{"compound": "initially bare monoclinic WO3(001), after replacing 2.8 O per nm² by 2 Br each", "system": "1.08 nm² cell", "method": "r²SCAN+rVV10", "q_Br from Bader charge analysis, averaged over added Br with 1 W in the first coordination shell [e]": -0.39, "mean Br-W bond length for added Br bonded to 1 W [Å]": 2.477}